DFT results

1. missing O atom with N added, near the boundary of amorphous HfO₂ on amorphous In₂O₃, 6.5 Å into the amorphous In2O3 from interface 1: TASK (remark: one site in one model; the glass itself may hold the carrier; the defect moves or rebonds away from this site; includes a wider rearrangement of the stack; an unsure charge correction; its depth differs with its charge; the same calculation in HSE06 missed its lab check) transition level above valence band of amorphous In2O3 (+5/+4) 2.01 eV
2. tetragonal ordered AlSb₀.₅As₀.₅ (P4̄m2, No. 115), Oᵢ defect, an ordered alloy: DD-RSH-CAM (remark: not converged with the cell's size; a lower state may be missing; spin-orbit coupling matters here, and is left out; a charge may not be stable; this method missed its lab check) transition level above valence band (+1/0) 0.11 eV, transition level below conduction band (+1/0) 1.31 eV
3. aluminum nitride (P6₃mc, No. 186), ordered alloy with C substituting for 1 of 8 Al atoms, wurtzite structure, neutral Al7CN8 cell of symmetry Cm, in shear on (10-10) along [-12-10], other stresses relaxed: DFT (r2SCAN) (remark: the cell distorts with no load, and only one orientation of that was followed) true shear stress (at 19% shear strain) 14.2 GPa, true shear stress (at 21% shear strain) 13.8 GPa, true shear stress (at 24.5% shear strain) 3.95 GPa
4. W(110)-(2×1) with 0.5 ML of O in threefold hollow sites, C atom (in C2H6Al; bonded to 3 H and Al; one of 2 alike) of the adsorbed product of the step AlMe3 → AlMe2* + Me*, coverage 0.88 per nm²: r2SCAN ΔSCF on r2SCAN+rVV10 geometries (remark: not checked against measurements; the product may have lower forms) core-level C 1s binding-energy shift (relative to C bonded to 3 H and Al in gaseous AlMe3, after adding the adsorbate-free surface's work function) -1.17 eV, initial-state part of the C 1s shift (relative to C bonded to 3 H and Al in gaseous AlMe3, after adding the adsorbate-free surface's work function) 0.33 eV, final-state (screening) part of the C 1s shift (relative to C bonded to 3 H and Al in gaseous AlMe3, after adding the adsorbate-free surface's work function) -1.50 eV
5. the reaction Ta(CH3)3Cl2* → Ta(CH2)(CH3)2Cl2* + H* on Si-terminated TaSi2(10-12) precovered with 17.7 Ta per nm², 1.53 nm² cell: optB88-vdW//rev-vdW-DF2 (remark: the same calculation in rev-vdW-DF2 missed its lab check on clean surfaces' barriers; the surface itself rearranges; it may split as it lands; the layer has a lower arrangement that the search missed) activation barrier from the adsorbed reactant 0.45 eV
6. 3C-SiC (F-43m), Mn on Si's site, 3C polytype, charge +1, spin 1, about Td symmetry, nucleus: Si with 4 C at 1.88 to 1.89 Å, 5.34 Å from the atom with the most spin, mean of 12 alike: PBEsol on HSE06 geometries (remark: may be spin-contaminated; the isotropic part lacks core polarization) isotropic ²⁹Si hyperfine coupling a -0.53 MHz, axial ²⁹Si hyperfine coupling b (A∥ = a + 2b) -0.10 MHz
7. bare iridium (111) substrate, band of the symmetric C-H stretch of CH2 bonded to two C (2 modes per cell) at the reacting site after the step Ru(EtCp)2 → C14H17Ru* + H* (Ru(EtCp)2 dissociates at a C-H bond of an ethyl's CH3), 1.0 nm² cell: r2SCAN+rVV10 (remark: such values missed their lab check in r2SCAN+rVV10; the product may have lower forms) harmonic wavenumber (intensity-weighted mean) 2966 cm-1, anharmonic wavenumber (Morse estimate) 2830 cm-1, harmonic wavenumber with D in place of H 2157 cm-1
8. adsorbed F₂ on bare Al(111), coverage 0.91 per nm², reacted: split into 2 × F (on Al), 1 F-F bond opened: r2SCAN+rVV10 nonlocal dispersion term of the adsorption energy -0.05 eV